First-principles data

r2SCAN+rVV10 predicts that Mg3NiS4 (Pm-3m) has a calculated band gap of 1.09 eV.
BEEF-vdW gives Ta3Mo3BP2 (P-62m) (compare: mixture) a formation energy in BEEF-vdW of -0.625 eV per atom, a spread of the formation energy over BEEF-vdW's ensemble of 0.135 eV per atom, a spread of the energy above the mixture of its competing phases of 56 meV per atom and a share of the ensemble in which it lies below the mixture of its competing phases of 62 %.
r2SCAN meta-GGA gives Li2TiBO5 (P4/nmm) an energy of formation of -2.51 eV per atom.
r2SCAN meta-GGA predicts that BaSrRhH5 (P4/nmm) has an energy of formation of -0.65 eV per atom.
r2SCAN meta-GGA gives MnNiIr2 (P-6m2) an energy of formation of -0.13 eV per atom.
r2SCAN+U gives CdNiF5 (C2/c) a volume of 12.8 Å³ per atom.
rVV10 predicts that brucite Mg(OH)2 (P-3m1) has an energy of formation of -1.86 eV per atom. In experiments on it, the formation enthalpy is -924.54 kJ/mol (298.15 K).
r2SCAN+rVV10 gives KGaGe2S6 (P1) an energy of formation of -0.78 eV per atom.